formula  space group  system  method  result
Bi<sub>4</sub>GeTe<sub>7</sub>  P-3m1, No. 164  -1.5% [0001] uniaxial strain  GFN1-xTB (tight binding)  energy relative to the unstrained cell 0.652 meV/atom; uniaxial stress, positive in tension -0.450 GPa
MoSe<sub>4</sub>W  Pmmn, No. 59  -0.5% equibiaxial strain in (010)  PET-OMat-S+D3(BJ) (machine-learned potential)  energy relative to the unstrained cell 0.616 meV/atom; mean in-plane stress, positive in tension -1.040 GPa
Cd<sub>2</sub>SeTe  P3m1, No. 156  -2% [1-100] uniaxial strain  bond-order (force field)  energy relative to the unstrained cell 1.470 meV/atom; uniaxial stress, positive in tension -0.845 GPa
Ba<sub>2</sub>O<sub>6</sub>SnTi  P4/mmm, No. 123  -0.75% equibiaxial strain in (001)  PBE  energy relative to the unstrained cell 1.597 meV/atom; mean in-plane stress, positive in tension -2.280 GPa
AlInP<sub>2</sub>  P-4m2, No. 115  uniaxially strained by +2% along [001], zero transverse strain  r2SCAN  energy relative to the unstrained cell 3.223 meV/atom; uniaxial stress, positive in tension 2.253 GPa
Na<sub>2</sub>NbO<sub>6</sub>Ta  P4/mmm, No. 123  -4.5% [100] uniaxial strain  PET-OMat-S (machine-learned potential)  energy relative to the unstrained cell 37.38 meV/atom; uniaxial stress, positive in tension -22.31 GPa
GeSiO4  C2221  +0.5% biaxial strain in the (010) plane  MACE-MPA-0 (machine-learned potential)  energy relative to the unstrained cell 0.101 meV/atom; mean in-plane stress, positive in tension 0.210 GPa
Cd<sub>4</sub>S<sub>4</sub>SeZn  Cm, No. 8  +2.4% [010] uniaxial strain  Stillinger-Weber (force field)  energy relative to the unstrained cell 4.275 meV/atom; uniaxial stress, positive in tension 2.350 GPa